First-principles data

gallium rhodium oxide (GaRhO3) [R-3, rhombohedral], gap: HSE06, wavelength: 589, thickness: 500 | an independent-particle absorption spectrum (r2SCAN, shifted to HSE06's gap) | calculated energy of the absorption threshold above the fundamental gap: 0.04 eV | refractive index at 589 nm: 2.49 | birefringence at 589 nm: 0.079